DFT results

gas-phase dissociative ionization e⁻ + tBuBr → CH3CBrCH3 + CH3⁺ + 2 e⁻, parent molecule: tert-butyl bromide by r2SCAN-D4//ωB97X-D3(BJ) → thermochemical threshold energy at 0 K 13.45 eV
amorphous In-Ga-Zn oxide (In:Ga:Zn = 2:3:1), Ga atom (bonded to 4 O; 3.74 Å from the defect) at an O vacancy holding two H (charge 0; as two H on metals; the missing O was bonded to 1 In and 2 Ga; nearest metals Ga at 1.8 Å, In at 2.1 Å, Ga at 2.5 Å, Zn at 3.3 Å and Ga at 3.4 Å) by DFT-r2SCAN (remark: not checked against measurements; a learned potential made the glass; with the core hole its sign may differ) → initial-state Ga 1s binding-energy shift (relative to its element's mean in the defect-free film) 0.19 eV, initial-state Ga 1s binding-energy shift (relative to the same atom without the defect) 0.00 eV
a shorted capacitor of tetragonal (P4mm) PbTiO3 (001) between SrO-ended SrRuO3(001) electrodes, 17 cation planes thick, ending in TiO2, cubic perovskite SrRuO3 strained to fit the film, abrupt single-domain model, with Al in place of all the outermost cations at its top interface, polarized toward the top interface, reached by spontaneous reversal from the opposite polarity, at the interface that the polarization points away from by r2SCAN+rVV10 (remark: not checked against measurements; the film reconstructed here) → areal density of contacts from the film's Ti to the electrode's Sr 26.6 per nm², shortest length of contacts from the film's Ti to the electrode's Sr 3.37 Å, mean length of contacts from the film's Ti to the electrode's Sr 3.37 Å
carbon-doped oxide (SiCOH) with one CH3 for every three Si (amorphous Si30C10O55H30 model), reaction Si-CH3 + HCl → Si-Cl + CH4 of one molecule with one Si-CH3 bond, scissile bond of 1.84 Å chosen to give a low-energy transition structure, attacked Si center bearing 3 O and 1 C, departing C bearing 3 H and 1 Si, angled 110°, 111° and 112° from that bond by rev-vdW-DF2 on r2SCAN+rVV10 geometries (remark: barely checked against measurements; the glass is a bond-switching model; probably about 0.2 eV too low, to judge by coupled cluster on molecules) → transition-state energy (relative to the free gas and the empty glass) 1.58 eV, activation barrier (from the molecule's lowest state beside the bond) 1.96 eV
Ru(C2H5)Cp(CO)2 adsorbed on Ru(10-11) by rev-vdW-DF2 (remark: some starts fell apart, so it may be short-lived) → shortest bond from adsorbate Ru to surface Ru 2.73 Å, shortest bond from adsorbate C to surface Ru 1.98 Å, shortest bond from adsorbate O to surface Ru 2.19 Å, longest Ru-C bond length within the adsorbate 2.36 Å, longest C-C bond length within the adsorbate 1.52 Å, longest C-O bond length within the adsorbate 1.32 Å
structurally rearranged OH-functionalized amorphous SiO2 that has adsorbed 4.1 HF molecules per square nanometer, A = 1.45 nm² per surface cell by r2SCAN+rVV10 (remark: a rebuilt layer, which a real surface needn't reach; from a provisional projection; one patch of a glass that a learned potential made) → mean ICOHP of the intact back bonds to O before the modification (surface Si bonded to 1 F of the added atoms) -8.81 eV, mean ICOHP of the intact back bonds to O after the modification (surface Si bonded to 1 F of the added atoms) -9.11 eV
NiSi (MnP-type), (110) twin boundary, Ag on Si site, 1 solute atom per 0.68 nm² by DFT-PBEsol (remark: not checked against measurements; the fracture surfaces are metastable) → Rice-Wang change in the work of separation per solute atom (negative if embrittling) (solute at its most stable site on either fracture surface) -0.93 eV
monoclinic HfZrO4 (hafnium zirconate) (space group Pc), W substitutional on Hf, net magnetization 3 μB (q = -1), 2 μB (q = -2) by DFT-r2SCAN (remark: one charge is never the lowest (negative U); this method missed its lab check) → transition level above valence band (-1/-2) 4.16 eV, transition level below conduction band (-1/-2) 0.31 eV
bixbyite diindium trioxide, Pb substitutional on In, substitutional on Wyckoff letter d (multiplicity 24), surrounded by 6 oxygen atoms averaging 2.19 Å away by DD-RSH-CAM (remark: a further charge may be stable; this method missed its lab check) → highest stable charge 1 e, lowest stable charge 0.00 e
disordered RuO2 layer on Ru(0001), with 3.8 OH per nm² (a model of ruthenium's native oxide), reaction O-[C3H9Si]* + HfCl4 → O-HfCl3* + [C3H9Si]Cl at a full inhibitor layer of (dimethylamino)trimethylsilane (bound by SiMe3(NMe2) + H* → SiC3H9* + C2H7N; 2.5 per nm²), 1.57 nm² cell, gas at 10 Pa by transition-state theory on rev-vdW-DF2//r2SCAN+rVV10 (remark: not checked against measurements; its electronic state is in doubt; one patch of a glass that a learned potential made; with estimated vibrations) → log10 of the net rate per site in s⁻¹, ignoring competing reactions (150 °C) -28.9, log10 of the net rate per site in s⁻¹, ignoring competing reactions (250 °C) -23.8, log10 of the net rate per site in s⁻¹, ignoring competing reactions (350 °C) -20.2
substitutional N impurity at a lattice site 4.6 Å beneath the (110) surface of Ta, optimized geometry has N off its nominal site by RPBE on rescaled rev-vdW-DF2 geometries (remark: the same calculation in rev-vdW-DF2 missed its lab check on pure metals) → substitution energy (N taken from gaseous NH3 minus 3/2 H2, Ta returned to solid Ta) 1.10 eV
gas-phase reaction RhCl(CO)2 → RhCl(CO) + CO by a collision-limit estimate on CCSD(T)//PBE0-D3(BJ) with Lindemann falloff (remark: not checked against measurements; spin-orbit coupling is treated only roughly; the products need a change of spin) → log10 of an upper bound on the rate constant in s⁻¹ (300 °C, in 100 Pa of N2) -2.7
diamond cubic elemental silicon (space group Fd-3m), Se-vacancy pair (Se(Si)–V(Si)), charge 0, spin 1, about C3v symmetry, nucleus: Si with 4 Si at 2.36 Å, 3.96 Å from the atom with the most spin, mean of 3 alike by r2SCAN on HSE06 geometries (remark: the ground state is unsure) → net spin on the atom (in its Voronoi cell) 0.025 electrons
hexagonal hafnium cobalt germanide HfCo6Ge6 (space group P6/mmm), relaxed using the r2SCAN functional by LAK → ballistic conductance per area (across the (0001) plane) 0.719 ×10¹⁵ S/m², ballistic conductance per area (across the (10-10) plane) 0.305 ×10¹⁵ S/m², ballistic conductance per area (across the (11-20) plane) 0.313 ×10¹⁵ S/m², ballistic conductance per area (across the (10-11) plane) 0.448 ×10¹⁵ S/m²
Cl in place of one Rh atom in the top plane of the stepped Rh(211) surface, Cl relaxes off the site by r2SCAN+rVV10 on rescaled rev-vdW-DF2 geometries (remark: the same calculation in rev-vdW-DF2 missed its lab check on pure metals; the slab may have a lower magnetic state) → substitution energy (Cl taken from gaseous HCl minus ½ H2, Rh returned to solid Rh) -1.34 eV, segregation energy (from the like site 4.5 Å deep, negative if this site is favored) -4.95 eV
N_O in a-Ga2O3, at the position of a host O atom formerly bound to Ga (1.86 Å), Ga (1.89 Å) and Ga (1.96 Å) by HSE06 (relaxed in HSE06) (remark: a learned potential made the glass; not checked against measurements, and a related check on crystals missed; the RPA puts such levels lower in energy; one site in one model) → transition level below conduction band (+1/-1) 1.80 eV
low-density a-InGaZnO4 model with ρ = 5.53 g·cm⁻³, Ga atom (neighbours O at 1.76, 1.82 and 1.94 Å; H at 1.72 Å; nearest metal Zn at 3.03 Å; 1.72 Å from the defect) at an O vacancy holding one H (charge +1; as H on metal; the missing O was bonded to 1 In and 2 Ga; nearest metals Ga at 1.8 Å, Ga at 1.8 Å, In at 2.2 Å, Zn at 3.4 Å and In at 3.4 Å) by HSE06 on r2SCAN geometries (remark: such values missed their lab check; a learned potential made the glass) → quadrupole coupling C_Q of ⁷¹Ga -31.9 MHz, field-gradient asymmetry η 0.77
Pt(111), with a quarter layer of O in fcc hollows (2×2) by r2SCAN+rVV10 → work function 5.89 eV
shorted FeCAP made of (001)-oriented Pca21 Hf0.5Zr0.5O2 and V(110) electrodes, single-domain ordered-alloy slab with 8 cation planes, bcc vanadium strained to fit it, atomically abrupt interfaces, polarization measured from the cubic fluorite structure by PBEsol on r2SCAN+rVV10 geometries (remark: the same calculation in HSE06 missed its lab check) → electron barrier (interface that the polarization points away from) 0.89 eV, electron barrier (interface that the polarization points toward) 0.48 eV, hole barrier (interface that the polarization points away from) 3.15 eV, hole barrier (interface that the polarization points toward) 3.56 eV
wurtzite GaN with Ca on 25% of the cation sites and Ti on 25% of the cation sites, stress-free, one quasi-random Ga24Ca12Ti12N48 cell by r2SCAN+rVV10 → effective coordination number of Ga 3.9, mean bond length of Ga 1.961 Å, effective coordination number of Ca 4.1, mean bond length of Ca 2.311 Å, effective coordination number of Ti 3.7, mean bond length of Ti 1.917 Å
Sc vacancy on the Sc-terminated C15-Al2Sc(100) surface, unreconstructed surface, lowest-energy termination by DFT-PBEsol (remark: not checked against measurements; uses lower magnetic states in which it wasn't relaxed; this ideal face wouldn't be stable in equilibrium) → effective formation energy (against the bulk, stoichiometric crystal at 300 °C) -0.13 eV
hydroxylated monoclinic HfO2 (-111) facet with 2.3 terminal OH and 2.3 μ-OH groups per nm², surface O atom (bonded to 3 Hf, and to Hf of the adsorbate; 1.3 Å below the adsorbate-free surface's top heavy atom) beside reacted HfCl4 (split into Cl3Hf (on Hf and O) and Cl (on Hf)), at a coverage of 0.76/nm² by r2SCAN on r2SCAN+rVV10 geometries (remark: other products may be lower) → Bader charge of O (ground state) -1.36 e, Bader charge of O (with the core hole, counting its charge) -0.83 e
CH3C(CH3)NH adsorbed on Mo(321) by detailed balance with unit sticking on RPBE//rev-vdW-DF2 (remark: the same calculation in rev-vdW-DF2 missed its lab check on binding energies) → log10 of the desorption rate constant in s⁻¹ (200 °C) 3.2, log10 of the desorption rate constant in s⁻¹ (300 °C) 5.7, log10 of the desorption rate constant in s⁻¹ (400 °C) 7.5
amorphous Si3N4 surface with 4.3 NH2 nm⁻² and 4.3 NH nm⁻², reaction [C6H4N3]* + Hf(NMe2)4 → NMe2* + [C6H4N3]Hf(NMe2)3 (Hf(NMe2)4 = tetrakis(dimethylamido)hafnium) at a full inhibitor layer of benzotriazole (bound by benzotriazole + NH2* → C6H4N3* + NH3; 3.4 per nm²), less one molecule per cell,, slab cell with a surface area of 1.16 nm² by HSE06-D3(BJ)//r2SCAN+rVV10 (remark: not checked against measurements; its edge-sharing tetrahedra may be unusually reactive; one patch of a glass that a learned potential made; the slab has a lower form) → reaction energy (from the separated reactants to the adsorbed products) -1.67 eV, reaction energy (from the separated reactants to the separated products) -0.70 eV